We ran a mean-field microkinetic model on r²SCAN+rVV10//rev-vdW-DF2 (worse than guessing on published processes) on thermal ALD of CuAl2 on Al-terminated θ-CuAl2(001) from [CuI]3, then Al(CH3)2Cl, then H2 (doses: 10 Pa for 2 s then 100 Pa for 10 s then 100 Pa for 10 s, with 5 s purges) (remark: this model missed its lab check; growth from the precursor alone may be false; saturation is unsure, as dense layers rebuild the surface; self-limited growth, off the film's composition, with solid C favoured; the amount may depend on the film's assumed reach) and found that its net Al growth per cycle (300 °C) is 9.2 atoms/nm² and its net Cu growth per cycle (300 °C) is 16 atoms/nm². When Ru(C2H5)Cl(CO)3(ads) → RuCl(CO)3(ads) + C2H5(ads) on Ru(0001) is calculated with harmonic transition-state theory on rev-vdW-DF2 (remark: this method missed its lab check on barriers; only an estimate, as no saddle converged), the log10 of the backward rate constant in s⁻¹ (300 °C, per site at unit coverages) is -4.7. When the Pt_i defect in β-trisilicon tetranitride is calculated with r2SCAN meta-GGA (remark: this charge state isn't settled), the Bader charge of the Pt atom (defect charge +2) is 0.60 e. We ran r²SCAN+rVV10 on rescaled rev-vdW-DF2 geometries on bromine incorporated at one Si lattice site 1.5 Å beneath the IrSi(011) surface (Si-terminated) (axes b < a < c) (remark: the same calculation in rev-vdW-DF2 missed its lab check on pure metals; metastable, as the impurity lies over 1 eV lower away from the site) and found that its substitution energy (Br taken from gaseous HBr minus ½ H2, Si returned to solid Si) is 4.22 eV. We ran r²SCAN+rVV10 on one Na atom on free-standing monolayer 1H-MoSe2 with two neighbouring empty Se columns (remark: not checked against measurements) and found that its barrier to pass through the sheet from where it lands is 2.06 eV. When the reaction Hf(OCH3)* + F* + Si(CH3)3(OCH3)(g) → Hf(OCH3)2* + SiF(CH3)3(g) at a top Hf atom (originally bonded to 5 F and 1 O) on amorphous HfO2 with 6.7×10¹⁴ F atoms/cm² (1.19 nm² cell) is calculated with ωB97M-V//r²SCAN+rVV10 (remark: not checked against measurements; one patch of a glass that a learned potential made; the surface is metastable, as it has a lower form), the reaction energy of the ligand's uptake is -0.51 eV. When the F_C defect in 4H-carborundum (on the quasi-cubic site of C, net spin 1 μB at charge +2 and 0 μB at charge +1) is calculated with HISS (remark: one charge is never the lowest (negative U); such barriers missed their lab check, and real ones can be far lower), the Marcus capture barrier (hole capture at charge +1) is 0.03 eV. When gaseous ZnCl(OEt)⁻ (doublet, anion of: chloro(ethoxo)zinc) is calculated with ωB97X-D3(BJ), the Zn-Cl distance is 2.306 Å, the Zn-O distance is 1.897 Å and the Cl-Zn-O angle is 114 degrees. We ran r2SCAN meta-GGA on a Zn atom (bonded to 4 O; 2.97 Å from the defect) at interstitial H (charge +1; as a hydroxyl; nearest metals Ga at 2.6 Å, In at 2.8 Å, Ga at 2.9 Å, Zn at 3.0 Å and Zn at 3.4 Å) in low-density a-InGaZnO4 model with ρ = 4.75 g·cm⁻³ (remark: not checked against measurements; a learned potential made the glass; without the cell's charged background, about 0.2 eV higher per unit of positive charge; with the core hole its sign may differ) and found that its initial-state Zn 1s binding-energy shift (relative to its element's mean in the defect-free film) is 0.37 eV and its initial-state Zn 1s binding-energy shift (relative to the same atom without the defect) is 0.55 eV. We ran RPBE//rev-vdW-DF2 on the reaction 2 Al(CH3CH(CH2)CH3)3(g) + IrCp(CO)2(g) → IrAl(s) + AlCp(g) + 6 CH3C(CH2)CH3(g) + 2 CO(g) + 3 H2(g) (remark: this method missed its lab check, putting depositions too far uphill) and found that its electronic reaction energy is 2.88 eV, its reaction free energy with each gas at 1 bar (200 °C) is -4.36 eV, its reaction free energy with each gas at 1 bar (300 °C) is -5.66 eV and its reaction free energy with each gas at 1 bar (400 °C) is -6.95 eV. We ran transition-state theory on r²SCAN+rVV10 (no better than guessing on published processes) on the initial uptake of tetrakis(dimethylamido)hafnium after the inhibitor thiophene (100 Pa; a full layer wherever it stays) on bare ruthenium(0001) versus amorphous HfO2, OH coverage 6.7 nm⁻² (precursor at 10 Pa) (remark: this method missed its lab check on sticking probabilities; first steps on ideal surfaces, not a film's selectivity; one patch of a glass that a learned potential made; this approach missed its lab check on selectivity; uptake on Ru(0001) is rough) and found that its log10 of the uptake rate on Ru(0001) over that on HfO2 (150 °C) is -2.8, its log10 of the uptake rate on Ru(0001) over that on HfO2 (250 °C) is -4.3 and its log10 of the uptake rate on Ru(0001) over that on HfO2 (350 °C) is -5.3. We ran RPBE ΔSCF on r²SCAN+rVV10 geometries on an F atom (bonded to W; F-W 1.87 Å) of intact adsorbed WF6 on clean (010)-oriented NiSi surface (Pnma convention, b shorter than a and c) (coverage 0.89 per nm²) (remark: its lab check passed, but had no case like this; the thin slab distorts; the surface is metastable, as it has a lower form; partly dissociated, with a bond stretched by over 18%; at best metastable, as a reacted form is lower) and found that its core-level F 1s binding energy (from the Fermi level, calibrated to one measured line) is 684.21 eV. When the reaction HF(g) → HF(surface, split or whole) on pristine monoclinic ZrO2(-111) slab after adding 5.3 HF per nm² as adsorbate (1.33 nm² cell) is calculated with rev-vdW-DF2//r²SCAN+rVV10 (remark: not checked against measurements; a rebuilt layer, which a real surface needn't reach), the mean reaction energy (from zero up to this coverage) is -1.67 eV and the mean reaction energy (from 3.0 per nm² up to this coverage) is -1.54 eV. When the reaction Ru(tmm)(CO)3 → Ru(tmm)(CO)2* + CO (Ru(tmm)(CO)3 = tricarbonyl(trimethylenemethane)ruthenium) at a full inhibitor layer of tris(dimethylamino)(methyl)silane (bound by SiMe(NMe2)3 + H* → SiC5H15N2* + C2H7N; 1.4 per nm²) on amorphous SiO2 with 4.1 OH/nm² (1.45 nm² cell) is calculated with ωB97M-V//r²SCAN+rVV10 (remark: not checked against measurements; one patch of a glass that a learned potential made; the slab has a lower form), the transition-state energy (relative to the separated reactants) is 1.02 eV, the activation barrier (from the adsorbed state) is 1.71 eV, the shift of the transition-state energy by the inhibitor (inhibited less uninhibited surface, each at its best site) is 0.18 eV, the reaction energy (from the separated reactants to the adsorbed products) is 0.84 eV and the reaction energy (from the separated reactants to the separated products) is 0.65 eV. We ran B2GP-PLYP-D3(BJ)//ωB97X-D3(BJ) on gaseous HfF2(NMe2)2 (name: bis(dimethylamido)difluorohafnium) (remark: not checked against measurements; the ion is at best metastable) and found that its anion vertical detachment energy is 1.15 eV. We ran r²SCAN+rVV10 on NH2 on the unpassivated, Ti-terminated (111) surface of TiN (coverage 1.08 per nm², intact) (remark: this method missed its lab check; the slab's magnetism is unchecked; the slab's magnetism is probably much exaggerated) and found that its adsorption energy (negative if bound) is -4.40 eV. When the La-Ni-Ga compound La3Ni4Ga2 in C2/m, monoclinic (r2SCAN structure, axes b < c < a) is calculated with PBEsol + Boltzmann transport with a constant relaxation time (remark: the same calculation in r2SCAN missed its lab check on Hall coefficients for a constant mean free path), the ordinary weak-field Hall coefficient at 295 K (negative if electron-like) (averaged over directions) is 1.17 ×10⁻¹⁰ m³/C. When the reaction Rh(CH2CHCH2)(CO)2* + O* → Rh(CO)2* + CH2CH(CH2)O* on Rh(211) is calculated with harmonic transition-state theory on r²SCAN+rVV10//rev-vdW-DF2 (remark: the same calculation in rev-vdW-DF2 missed its lab check on barriers; a lower path, on which other bonds change too, may exist; the slab's lower magnetic state isn't used), the log10 of the forward rate constant in s⁻¹ (200 °C, per site at unit coverages) is -13.5, the log10 of the forward rate constant in s⁻¹ (300 °C, per site at unit coverages) is -9.0, the log10 of the forward rate constant in s⁻¹ (400 °C, per site at unit coverages) is -5.8 and the log10 of the backward rate constant in s⁻¹ (300 °C, per site at unit coverages) is 1.1. We ran r²SCAN+rVV10 with PBEsol's Born charges and ε∞ on SrTiO3 (perovskite, 8 f.u.) with N-for-O substitution (×2) and O vacancy (×1) (lowest arrangement found, stress-free, space group Pm, pseudocubic axes a ≤ b ≤ c, single domain at 0 K and fixed strain) (remark: this method missed its lab check; functionals disagree on whether it's polar; the cell is polar, so this may be a frozen ferroelectric's response; omits the quantum motion that keeps real SrTiO3 non-polar) and found that its mean static permittivity is 187, its static permittivity along a is 162, its static permittivity along b is 271 and its static permittivity along c is 128. When the gas-phase dissociative ionization e⁻ + AlCl2(dmae) → AlCl(dmae)⁺ + Cl + 2 e⁻ (dmae: 2-dimethylaminoethoxo) is calculated with B2GP-PLYP-D3(BJ)//ωB97X-D3(BJ) (remark: not checked against measurements), the thermochemical threshold energy at 0 K is 10.91 eV. When an O atom (neighbours Zn at 1.89 Å (which has 4 O), In at 2.05 Å (5 O), In at 2.07 Å (6 O)) in a-In–Ga–Zn–O with cation ratio In:Ga:Zn = 2:2:1 (defect-free, quenched sample 2) is calculated with LAK ΔSCF on r²SCAN geometries (remark: not checked against measurements; a learned potential made the glass), the core-level O 1s binding-energy shift (relative to its element's mean in the defect-free film) is -0.76 eV. When the F_i defect in tantalum mononitride in P-62m, hexagonal (most stable site, F next to 4 Ta and 6 N, F taken from F2 gas) is calculated with PBEsol on rescaled r²SCAN geometries (remark: not checked against measurements), the solution energy (without zero-point energy) is -0.78 eV and the solution energy (with zero-point energy from r2SCAN) is -0.72 eV. We ran LAK on r²SCAN geometries on a Ga atom (bonded to 5 O; 3.26 Å from the defect) at an O vacancy holding one H (charge -1; as H on metal; the missing O was bonded to 3 Ga; nearest metals Ga at 1.7 Å, Ga at 1.9 Å, Ga at 2.3 Å, Ga at 3.4 Å and Ga at 3.6 Å) in Ga2O3 with an amorphous structure (remark: such values missed their lab check; a learned potential made the glass; metals trap two of the electrons, and in HSE06 such forms are almost never as stable as charge +1) and found that its quadrupole coupling C_Q of ⁷¹Ga is -21.4 MHz. We ran r²SCAN+rVV10 on the reaction H* + H* → H2(g) (recombinative desorption) at neighbouring atoms of two dimers in one row (Si-H and Si-H) on otherwise clean Si(001)-(2×1) with one Sb substituent in the nearest equivalent top site unbonded to the site (2.36 nm² cell) (remark: not checked against measurements; a bare dimer is flat rather than buckled in some state) and found that its reaction energy (to the separated products) is 2.03 eV and its reaction energy (to the adsorbed products, before desorption) is 2.15 eV.